DFT-r2SCAN gives V5CrFe4 [P4/mmm] (remark: doubtful) a net magnetic moment of 0.27 μB/atom. HISS gives Ag2 Li2 Mo1 O4 [C2/m] (in the Na2Li2MoO4 lattice) a calculated band gap of 0.00 eV. DFT-PBEsol predicts that Br6 Fe1 K2 Na1 [Fm-3m] (remark: not the ground state) has a density of 3.484 g/cm³, a mean distance to the nearest neighbour of 2.798 Å, a lattice constant a of 10.67 Å and a mean distance from the K site to its 12 nearest neighbours of 3.774 Å. HSEsol gives Ruddlesden-Popper Ba2ZrO4 a calculated smallest direct gap of 4.727 eV and a median energy of the optical transitions of 9.982 eV.